crystal, case, theory, remark, E_vac − E_CBM [eV]
Mo2SSe3, "free-standing 2D crystal, uniaxial strain ε_xx = +3%, x ∥ shortest lattice vector", LAK, doubtful, 3.84